Computed values

[r2SCAN] cesium bismuthide (No. 225): νH = 0.300